| Compound | Space group | Case | Theory | Remark | Na 1s binding energy minus that of sodium substituting for magnesium in charge state -1 [eV] |
|---|---|---|---|---|---|
| MgO | Fm-3m | Na on Mg's site next to interstitial H, charge 0, atom: Na with 1 H at 1.79 Å and 6 O at 2.09 to 2.35 Å, part of the defect | HSE06 ΔSCF on r2SCAN geometries | such values missed their lab check, which had only other elements | 0.90 |